Compound; Symmetry; Method; Electronic density of states near the Fermi level (within about 0.2 eV) [states/eV per atom]
Ti₆In₂N; P3̄m1, no. 164; PBEsol; 1.213